{"formula": "Mg4SnSiO8", "sg": "F-43m", "case": "neutral Sn-on-Mg antisite defect (Sn(Mg)), 28-atom cell", "xc": "PBE0@PBE", "remark": "doubtful", "calculated widest gap near the Fermi level [eV]": 2.405}
{"formula": "antifluorite Rb2Te", "sg": "Fm-3m", "xc": "PBE0@PBE", "calculated widest gap near the Fermi level [eV]": 3.365, "calculated gap between filled and empty levels [eV]": 3.365, "measured": "Rb2Te (phase not stated): band gap 3.3 eV"}